Simulation summary

monoclinic TmIrO4 [P2/c, no. 13], (11-1) face, slab: large; r²SCAN; adsorption energy of OOH by r2SCAN: 3.15 eV
orthorhombic Cu2GeTe2Se [Imm2, no. 44]; r²SCAN (remark: +3.23 eV on another face); adsorption energy of OOH by r2SCAN: 4.05 eV